First-principles data

According to HSE06 ΔSCF on r2SCAN+rVV10 geometries, a Cl atom (in Cl3HOW; bonded to W; accepting an H bond from O) of the adsorbed product of the step O-WCl4* + H2O → O-WCl3(OH)* + HCl (earlier: WCl5 binds at O-H and loses Cl as HCl) on hydroxylated α-cristobalite SiO$_{2}$(101) (single silanols, 4.9 OH/nm²) (surface coverage 0.61 nm⁻²) (remark: not checked against measurements; the product may have lower forms) has a core-level Cl 2p3/2 binding-energy shift (relative to Cl bonded to H in gaseous HCl) of -2.98 eV. According to PBEsol ΔSCF on r2SCAN+rVV10 geometries, a Cl atom (bonded to Si, and to Mg of the surface; Cl-Si 2.27 Å, Cl-surface Mg 2.55 Å; one of 2 alike) of intact adsorbed Si2Cl6 on bare MgO (100) substrate (surface coverage 0.71 nm⁻²) (remark: not checked against measurements; a bond of the surface opens) has a core-level Cl 2p3/2 binding-energy shift (relative to Cl bonded to Si in gaseous Si2Cl6) of -3.06 eV. At the HSE06 ΔSCF on r2SCAN+rVV10 geometries level, a Cl atom (bonded to Ti; accepting an H bond from O; one of 4 alike) of intact adsorbed TiCl4 on surface-hydroxylated (0001) α-Al$_{2}$O$_{3}$ (areal density of bridging OH = 15.3 nm⁻²) (surface coverage 0.73 nm⁻²) (remark: not checked against measurements) shows a core-level Cl 2p3/2 binding-energy shift (relative to Cl bonded to Ti in gaseous TiCl4) of -4.19 eV. At the PBEsol ΔSCF on r2SCAN+rVV10 geometries level, a Cl atom (in BCl2; bonded to B, and to Mo of the surface) of reacted BCl3 (split into BCl2 (on Mo and O) and Cl (on Mo)) on Mo(110), with half a layer of O in threefold hollows (2×1) (coverage 0.89 per nm²) (remark: not checked against measurements; other products may be lower) shows a core-level Cl 2p3/2 binding-energy shift (relative to Cl bonded to B in gaseous BCl3, after adding the adsorbate-free surface's work function) of -1.54 eV. According to PBEsol ΔSCF on r2SCAN+rVV10 geometries, a Cl atom (bonded to Zr) of intact adsorbed ZrCl4 on pristine (010) facet of Pnma NiSi (smallest lattice constant b) (surface coverage 0.89 nm⁻²) (remark: not checked against measurements; the thin slab distorts; the surface is metastable, as it has a lower form; a bond of the surface opens) has a core-level Cl 2p3/2 binding-energy shift (relative to Cl bonded to Zr in gaseous ZrCl4, after adding the adsorbate-free surface's work function) of -3.03 eV. At the HSE06 ΔSCF on r2SCAN+rVV10 geometries level, a Cl atom (bonded to Si of the surface; one of 2 alike) of reacted SnCl4 (split into Cl2Sn (on Si) and 2 × Cl (on Si)) on clean (100) surface of silicon with p(2×2) ordering of buckled dimers (surface coverage 0.85 nm⁻²) (remark: not checked against measurements; other products may be lower) shows a core-level Cl 2p3/2 binding-energy shift (relative to Cl bonded to Sn in gaseous SnCl4) of -2.18 eV. According to PBEsol ΔSCF on r2SCAN+rVV10 geometries, a Cl atom (bonded to Al, and to Zn of the surface) of intact adsorbed AlCl3 on clean amorphous InGaZnO$_{4}$ (surface coverage 0.86 nm⁻²) (remark: not checked against measurements; one small patch, and a learned potential made the glass) has a core-level Cl 2p3/2 binding-energy shift (relative to Cl bonded to Al in gaseous AlCl3) of -1.89 eV. At the PBEsol ΔSCF on r2SCAN+rVV10 geometries level, a Cl atom (bonded to Ni and 2 Al of the surface) of reacted SiH3Cl (split into SiH3 (on Ni) and Cl (on Al and Ni)) on bare NiAl(110) (coverage 1.08 per nm²) (remark: not checked against measurements; other products may be lower) shows a core-level Cl 2p3/2 binding-energy shift (relative to Cl bonded to Si in gaseous SiH3Cl, after adding the adsorbate-free surface's work function) of -2.68 eV.